DFT results

4H-SiC, O_i–Al_Si pair, 4H polytype, charge 0, spin 1/2, on the quasi-cubic site of Si, about Cs symmetry, nucleus: C with 3 Si at 1.86 to 1.88 Å and 1 Al at 1.97 Å, 3.07 Å from the atom with the most spin; PBEsol on HSE06 geometries; ¹³C Fermi contact term a 30.4 MHz; ¹³C anisotropic hyperfine parameter b (A∥ = a + 2b) 6.00 MHz; Voronoi spin population of the atom 0.062 electrons